{"compound": "WSnO4", "space_group": "P21/c, No. 14", "method": "hybrid DFT (HSE06)", "calculated least direct gap [eV]": 3.43, "calculated band gap with spin-orbit coupling [eV]": 3.36, "density [g/cm³]": 6.53, "energy above competing phases [meV/atom]": 14, "lab value": "WSnO4 (β, P213): optical gap = 2.91 eV (powder, microcubes); WSnO4 (β, cubic, P213): band gap = 2.6 eV"}
{"compound": "ordered CsTa0.5Nb0.5N2", "space_group": "I-4, No. 82", "method": "DFT (r2SCAN)", "formation energy [eV per atom]": -1.1}
{"compound": "Rh2Pd6ZnIn7", "space_group": "Fd-3m", "method": "r²SCAN+rVV10", "bulk modulus [GPa]": 153}
{"compound": "MoB4", "space_group": "R-3m, No. 166", "method": "DFT (LDA)", "magnetic moment [μB per atom]": 0.0}